Calculated properties

compound  space group  functional  mean atomic volume [Å3/atom]
lithium aluminum carbide (LiAlC)  F-43m  DFT (r2SCAN)  9.8
LaNiBC  P4/nmm  DFT (r2SCAN)  13.9
CoNiSi  C2/m  DFT (r2SCAN)  10.6
W-Ir-Ga compound WIrGa  F-43m  DFT (r2SCAN)  17.1